First-principles data

Si-site Cu at the commensurate B20 CoSi(001)/TiN(111) heterointerface, Ti-terminated on the TiN side, one impurity atom per 1.15 nm², near-coincidence match of 6:15 surface cells, in-plane rotation 0°, misfit accommodated by straining TiN 1.5% and -2.4% by r2SCAN meta-GGA (remark: not checked against measurements; an idealized interface, with no sites tried inside the TiN; r2SCAN probably overstates its magnetism; the host has moments that may be an artifact; the interface was relaxed in a higher electronic state; the conductor would break within itself first) → E_seg^FS, substitutional solute from bulk CoSi to the CoSi fracture surface (negative = bound) -0.11 eV